Simulation summary

The (1 1 0) surface of AlNiGe [F-43m] (5.9 Å film) was studied in r2SCAN+rVV10, where its surface energy equals 1.72 J/m².
Within DFT-r2SCAN, the (1 1 0) surface of ZnNiHfMg [F-43m] (4.4 Å film) is found to have a surface energy of 1.46 J/m².
The (100) surface of CaB2C2 [I4/mcm] (10.7 Å film) was studied in PET-OMAD-S (machine-learned potential), where its surface energy equals 2.76 J/m².
The (1 1 0) surface of Ag4Sc [I4/m] (13.8 Å film) was studied in HSE03 (remark: doubtful: it includes the strain energy of another functional's geometry), where its surface energy equals 1.20 J/m².
The (1 0 0) surface of TlFe2Se2 [I4/mmm] (3.6 Å film) was studied in DFT-HSE06 (remark: doubtful: it includes the strain energy of another functional's geometry), where its surface energy equals 0.38 J/m².
The (10-10) surface of Ni2YMgSi2 [P-3m1] (10.5 Å film) was studied in DFT-HSE06 (remark: doubtful: it includes the strain energy of another functional's geometry), where its surface energy equals 2.04 J/m².
The (1 0 0) surface of AlCoGe [P4/nmm] (7.8 Å film) was studied in SOGGA (remark: doubtful: it includes the strain energy of another functional's geometry), where its surface energy equals 1.74 J/m².
The (11-20) surface of LaCsTe2 [R-3m] (4.7 Å film) was studied in DFT-r2SCAN, where its surface energy equals 0.34 J/m².